A H-on-O substitution (site 1 of 6) in triclinic Y4Zr3O12 (P-1) (1 in 24) was studied in revPBE0, where its calculated widest gap near the Fermi level equals 4.091 eV, its calculated gap between filled and empty levels equals 2.249 eV, its net spin moment of the cell equals 1 μB and its largest spin moment on one atom equals 0.228 μB.

The neutral Sn self-interstitial in rhombohedral KNaSn2Cl6 (R3) (30-atom cell) was studied in HSEsol, where its calculated widest gap near the Fermi level equals 2.037 eV and its calculated gap between filled and empty levels equals 2.037 eV.

monoclinic B4PAs2Sb (Cm) was studied in RS-DDH, where its calculated widest gap near the Fermi level equals 1.318 eV and its calculated gap between filled and empty levels equals 1.318 eV.

A neutral O monovacancy (site 3 of 3) in a sheet of MnTeMoO6 (36-atom cell) was studied in DFT-HSE06, where its calculated widest gap near the Fermi level equals 2.158 eV, its calculated gap between filled and empty levels equals 2.158 eV, its net spin moment of the cell equals 20 μB and its largest spin moment on one atom equals 4.433 μB.